Simulation summary

* Co3Cu2Pt3 in R3m: r2SCAN density of states N(E) averaged over approximately E_F ± 0.2 eV 0.657 states/eV per atom, spin polarization near the Fermi level -47.40 %, largest local magnetic moment (spin contribution) 2.161 μ_B
* InS in P-6m2, cell parameters taken from InSe: PBE+D3(BJ) mean nearest-neighbour distance 2.580 angstrom, average nearest-neighbor distance at the 3-coordinate S site 2.580 angstrom
* Co4Fe5Pd in P4/mmm, -0.5% (001) biaxial strain: PBEsol mean atomic volume 11.4 A^3/atom
* Ta2TiMoC2 in P3m1: PET-OMAD-S (machine-learned potential) enthalpy of formation -0.58 eV per atom
* ordered Sn0.375Si0.125Ge0.5 in P3m1: PBEsol enthalpy of formation 0.08 eV per atom
* Al3P2Sb in P3m1: PBE ρ 3.089 g/cm³, mean nearest-neighbour distance 2.430 angstrom, lattice constant a 4.056 angstrom, c lattice constant 9.989 angstrom, average nearest-neighbor distance at the 4-coordinate Al site 2.492 angstrom
* B1 ClCs: vdW-DF-C09 theoretical direct gap E_g,dir 5.148 eV; vs observed: ClCs (Pm-3m): band gap 8.0 eV
* ZrS2 in P21/c: PBEsol theoretical direct gap E_g,dir 0.847 eV